First-principles data

At the rev-vdW-DF2 with spin-orbit coupling level, monolayer H-MoTe2 on a polar monolayer of CuInP2S6 (√3×√3 on 1×1 cells, rotated by 30°, the polar layer strained to fit, as the polar layer's dipole switches from away from H-MoTe2 to toward it) (remark: not checked against measurements) shows a change in the valence band offset (H-MoTe2's edge minus the polar layer's) of -0.385 eV, a change in the conduction band offset (H-MoTe2's edge minus the polar layer's) of -0.542 eV and a change in the mean electrostatic potential at H-MoTe2's atoms relative to the polar layer's of 0.485 V.
At the HSE06 on r2SCAN+rVV10 geometries level, the HfSe₂(1L)/In₂S₃(1L) stack (polar In₂S₃, α-In₂Se₃ prototype) (1x1 on 1x1, misfit strain in the polar layer, difference between its polarization states, P toward HfSe₂ minus P away) (remark: not checked against measurements) shows a change in valence band offset (HfSe₂ VBM minus polar-layer VBM) of -1.737 eV, a shift in CB offset, HfSe₂ edge minus polar-layer edge of -1.641 eV and a change in the mean on-site electrostatic potential of HfSe₂ referenced to that of the polar layer of 1.702 V.